{"compound": "Si4CGe3", "space_group": "R3m", "system": "phosphorus substitutional on silicon (P_Si) (next to 1 C), substitution level 1/16", "method": "PBEsol", "substitution energy [eV]": -0.1}
{"compound": "ordered Zr0.25Ti0.75O2", "space_group": "C222", "system": "indium substitutional on titanium (In_Ti) (site 1 of 2), substitution level 1/9", "method": "PBEsol", "substitution energy [eV]": 6.9}
{"compound": "MgCdZnO3", "space_group": "P3m1", "system": "N substituting for O (site 5 of 6), 1 in 18", "method": "PBEsol", "substitution energy [eV]": 4.8}
{"compound": "RuPdSi4", "space_group": "R-3m", "system": "indium substitutional on silicon (In_Si) (10-fold site), substitution level 1/16", "method": "revTPSS", "remark": "doubtful: it includes the strain energy of another functional's geometry", "substitution energy [eV]": 1.1}
{"compound": "In2AlP2As", "space_group": "P3m1", "system": "silicon substitutional on phosphorus (Si_P) (next to 3 Al and 1 In), substitution level 1/8", "method": "PET-OMat-S (machine-learned potential)", "substitution energy [eV]": 1.6}
{"compound": "Ge2PbC3", "space_group": "P3m1", "system": "tin substitutional on germanium (Sn_Ge) (site 2 of 2), substitution level 1/8", "method": "LAK", "remark": "doubtful: it includes the strain energy of another functional's geometry", "substitution energy [eV]": 0.3}
{"compound": "ordered Ga0.5Al1.5O3", "space_group": "Cm", "system": "phosphorus substitutional on oxygen (P_O) (site 1 of 6), substitution level 1/18", "method": "SevenNet-l3i5 (machine-learned potential)", "substitution energy [eV]": 5.7}
{"compound": "SnGe4", "space_group": "Cm", "system": "P substituting for Sn (site 1 of 2), 1 in 6", "method": "PBE", "substitution energy [eV]": 0.1}
{"compound": "Ta2NbGe6", "space_group": "C222", "system": "vanadium substitutional on tantalum, substitution level 1/8", "method": "r²SCAN", "substitution energy [eV]": 0.3}
{"compound": "ordered Ga0.5Al0.5P0.5As0.5", "space_group": "P3m1", "system": "silicon substitutional on gallium (Si_Ga) (next to 3 As and 1 P), substitution level 1/8", "method": "r²SCAN", "substitution energy [eV]": 1.6}
{"compound": "In4AsP3", "space_group": "P-43m", "system": "Sn substituting for P, 1 in 12", "method": "vdW-DF-cx", "remark": "doubtful: it includes the strain energy of another functional's geometry", "substitution energy [eV]": 1.4}
{"compound": "ZnSnSi2O7", "space_group": "C2", "system": "germanium substitutional on silicon (Ge_Si), substitution level 1/6", "method": "PBEsol", "substitution energy [eV]": 3.5}